How well do first-principles methods describe OsSbSe (P21/c)?

Density. Calculations give 10.91 g/cm³ with PBEsol, 10.84 g/cm³ with r2SCAN+rVV10 and 10.74 g/cm³ with r2SCAN. In the lab it is 10.89 g/cm³ (arsenopyrite type, 298 K, X-ray density).